DFT results

A Sn atom occupying a Hf lattice site (SnHf) in monoclinic HfO2 [P21/c] (charge +1, spin 1/2, about C1 symmetry, nucleus: Hf with 7 O at 2.03 to 2.21 Å, 2.17 Å from the atom with the most spin) was studied in HSE06 (remark: the isotropic part lacks core polarization), where its smallest-magnitude principal value of the ¹⁷⁷Hf hyperfine tensor equals -15.3 MHz, its hafnium-177 hyperfine interaction tensor eigenvalue with the middle absolute value equals -16.4 MHz and its ¹⁷⁷Hf A-tensor eigenvalue of largest magnitude equals -17.9 MHz.